Simulation summary

We ran HISS on a (001) film of YFe4Sn6 (about 9 Å thick (on the ordered crystal's own axes), with Si for the outermost Sn) and found that its calculated band gap is 0.00 eV.
We ran HSE06 on the (11-20) surface of Rh2Au3Zn4 (space group P-3m1) (8.6 Å film) and found that its calculated band gap is 0.00 eV.